| crystal | symmetry | theory | bulk modulus [GPa] |
|---|---|---|---|
| MgCa2N6C6O6 | R-3 | GGA-PBEsol | 72 |